an unsupported (100) nanosheet comprising 6 cationic layers of orthorhombic Pca21-Hf0.5Zr0.5O2 (polar along c, Hf and Zr alternating plane by plane, 1×2 supercell, clean, 2 Sm replacing Hf and 1 missing O per 51 Å² cell, dopants placed in the subsurface cation layer of the face that had the lower vacuum level prior to doping) was studied in r2SCAN+rVV10 (remark: this method missed its lab check; the doped film is only metastable with the dopants in the middle; includes a rearrangement of a face with the dopants in the middle), where its E_seg (vs. film center, < 0 favorable) equals -0.101 eV per Sm.